Computed values

Q: What does r2SCAN+rVV10 give for a-SnZnOx (Sn:Zn = 53:47) (remark: a learned potential made the glass; this method failed its lab check; its conductivities tend to be low)?
A: The thermal conductivity at 100 K from Allen-Feldman theory is 0.453 W m-1 K-1, the thermal conductivity at 150 K from Allen-Feldman theory is 0.594 W m-1 K-1, the thermal conductivity at 200 K from Allen-Feldman theory is 0.689 W m-1 K-1, the thermal conductivity at 250 K from Allen-Feldman theory is 0.755 W m-1 K-1, the thermal conductivity at 400 K from Allen-Feldman theory is 0.856 W m-1 K-1 and the thermal conductivity at 500 K from Allen-Feldman theory is 0.886 W m-1 K-1.

Q: What does r2SCAN+rVV10 give for a-Al0.4Mg0.31Si0.29O1.49 (remark: a learned potential made the glass; this method failed its lab check; its conductivities tend to be low)?
A: The thermal conductivity at 100 K from Allen-Feldman theory is 0.542 W m-1 K-1, the thermal conductivity at 150 K from Allen-Feldman theory is 0.810 W m-1 K-1, the thermal conductivity at 200 K from Allen-Feldman theory is 1.00 W m-1 K-1, the thermal conductivity at 250 K from Allen-Feldman theory is 1.14 W m-1 K-1, the thermal conductivity at 400 K from Allen-Feldman theory is 1.36 W m-1 K-1 and the thermal conductivity at 500 K from Allen-Feldman theory is 1.43 W m-1 K-1.